Computed values

| Crystal | Case | Theory | Remark | Result |
|---|---|---|---|---|
| precursor complex for the gas-phase BBr3 + SiHCl → BBr2SiHBrCl insertion | S = 0 | ωB97X-D3(BJ) | - | entropy difference ΔS vs. free reactants (298 K, 1 bar) -158.5 J/(mol K); B–H bond length (additional bond between the reactants) 1.29 angstrom; Mayer bond order of the extra boron–hydrogen bond connecting the two reactant fragments 0.55; net charge of the first reactant fragment from Hirshfeld population analysis -0.10 e |
| intermediate of the gas-phase ligand exchange MoCp2Cl2 + AlCl3 → MoCpCl3 + AlCpCl2 | singlet state, after bond formation but before bond cleavage | ωB97X-D3(BJ) | spin-contaminated | entropy difference ΔS vs. free reactants (298 K, 1 bar) -177.0 J/(mol K); net charge of the first reactant fragment from Hirshfeld population analysis 0.16 e; absolute value of the total spin population summed over the first reactant's atoms 0.00 |
| product complex of the gas-phase abstraction Cu(iPr-amd) + O → Cu(CH3CH(CH3)NC(CH2)NCH(CH3)CH3) + OH | triplet; iPr-amd: N,N'-diisopropylacetamidinate | ωB97X-D3(BJ) | - | entropy difference ΔS vs. free reactants (298 K, 1 bar) -118.9 J/(mol K); Cu–O bond length (additional bond between the reactants) 1.79 angstrom; Mayer bond order of the extra copper–oxygen bond connecting the two reactant fragments 1.06; net charge of the first reactant fragment from Hirshfeld population analysis 0.50 e; net spin population on the first reactant fragment 1.85 |
| the reactant complex of the gas-phase protolysis Al(CH3)2Cl + (CH3)3CNH2 → Al((CH3)3CNH)(CH3)2 + HCl | singlet | ωB97X-D3(BJ) | - | entropy difference ΔS vs. free reactants (298 K, 1 bar) -184.3 J/(mol K); net charge of the first reactant fragment from Hirshfeld population analysis -0.35 e |
| reactant complex of the gas-phase abstraction Cu(P(CH3)3)Cp + Cl → Cu(P(CH2)(CH3)2)Cp + HCl | multiplicity: doublet | ωB97X-D3(BJ) | - | entropy difference ΔS vs. free reactants (298 K, 1 bar) -116.7 J/(mol K); Cu–Cl bond length (additional bond between the reactants) 2.23 angstrom; Mayer bond order of the extra copper–chlorine bond connecting the two reactant fragments 0.79; net charge of the first reactant fragment from Hirshfeld population analysis 0.45 e; net spin population on the first reactant fragment 0.89 |
| Ti(CH3O)2Br2···CH3OH precursor complex on the gas-phase protolysis pathway to Ti(CH3O)3Br + HBr | S = 0 | ωB97X-D3(BJ) | - | entropy difference ΔS vs. free reactants (298 K, 1 bar) -174.5 J/(mol K); net charge of the first reactant fragment from Hirshfeld population analysis -0.20 e |
| product complex of the gas-phase ligand exchange V(N(CH3)2)4 + SiH2Cl2 → V(N(CH3)2)3Cl + SiH2ClN(CH3)2 | multiplicity: doublet | ωB97X-D3(BJ) | - | entropy difference ΔS vs. free reactants (298 K, 1 bar) -152.8 J/(mol K); net charge of the first reactant fragment from Hirshfeld population analysis 0.22 e; net spin population on the first reactant fragment 0.98 |
| the reactant complex of the gas-phase abstraction Rh(Me-amd)(CO)2 + Cl → Rh(CH3NC(CH3)NCH2)(CO)2 + HCl | doublet; Me-amd: N,N'-dimethylacetamidinate | ωB97X-D3(BJ) | - | entropy difference ΔS vs. free reactants (298 K, 1 bar) -129.0 J/(mol K); Rh–Cl bond length (additional bond between the reactants) 2.46 angstrom; Mayer bond order of the extra rhodium–chlorine bond connecting the two reactant fragments 0.85; net charge of the first reactant fragment from Hirshfeld population analysis 0.40 e; net spin population on the first reactant fragment 0.78 |